{"compound": "orthorhombic IrYGe", "space_group": "Pnma", "method": "r²SCAN+rVV10", "average volume per atom [Å³ per atom]": 18.5}
{"compound": "hexagonal Al(IO₃)₃ (aluminium iodate)", "space_group": "P6₃", "method": "HSE06", "average volume per atom [Å³ per atom]": 14.4}
{"compound": "orthorhombic ZrBaTe₃", "space_group": "Pnma", "method": "HSE06", "average volume per atom [Å³ per atom]": 33.9}
{"compound": "orthorhombic Rh₂Si", "space_group": "Pnma", "method": "r2SCAN", "average volume per atom [Å³ per atom]": 13.1}